TlGaSSe (space group P3m1), sheet, 4 monolayers
functional: PBE+D3(BJ)
mean nearest-neighbour distance: 2.538 Å
thickness t measured between outermost atomic centres: 29.20 Å
avg. interlayer spacing: 8.028 Å

CdGeN2 (space group P3m1), (11-20) facet, 4.9 Å thick film
functional: PBEsol
mean nearest-neighbour distance: 1.905 Å
film thickness t from the outermost nuclear positions: 3.782 Å
shortest nearest-neighbor distance: 1.762 Å